Computed values

Calculations on Ag segregated at the Σ3 (112)[1-10] symmetric tilt grain boundary in fcc Ir (A = 0.72 nm² per solute) with DFT (r2SCAN) (remark: not checked against measurements) yield an E(solute at its most stable site on either fracture surface) − E(solute on a substitutional site in bulk Ir) of -2.06 eV.

With DFT (r2SCAN), we obtain for cobalt at the coincidence-lattice interface between the (111) face of Ir and the (0001) face of Ti (one solute per 1.02 nm² of interface, lattice-matched at 16:13 surface cells with a 13.9° twist, mismatch strain of 2.7% and 2.7% taken up by Ti) (remark: not checked against measurements; an idealized interface, with no sites tried inside the Ti; the interface's composition is only metastable; a lower structure may exist; the conductor would break within itself first) a FS segregation energy on the Ti side of the fracture (reference: substitutional solute in bulk Ir, negative = bound) of 0.12 eV.

With DFT (r2SCAN), we obtain for Ru impurity at the coincidence-matched Ir(111)/Ta(110) (bcc) heterointerface (one solute per 0.77 nm² of interface, lattice-matched at 6:5 surface cells with a 19.5° twist, mismatch strain of 0.8% and -1.3% taken up by Ta) (remark: not checked against measurements; an idealized interface, with no sites tried inside the Ta; the conductor would break within itself first) an E_seg,FS (solute, bulk Ir substitutional site to Ir fracture surface, negative if bound) of -0.11 eV.